Simulation summary

hybrid DFT (HSE06) predicts that the neutral oxygen vacancy in rhombohedral CaTiO3 (space group R-3, No. 148) (40-atom cell) has a calculated widest gap near the Fermi level of 3.448 eV and a calculated gap between filled and empty levels of 1.937 eV. Experimentally, undoped CaTiO3 (Pnma) has a band gap of 3.62 eV.
DFT (r2SCAN) gives the neutral chlorine vacancy in orthorhombic Y3O4Cl (space group Cmcm, No. 63) (32-atom cell) a calculated widest gap near the Fermi level of 2.692 eV and a calculated gap between filled and empty levels of 0.282 eV.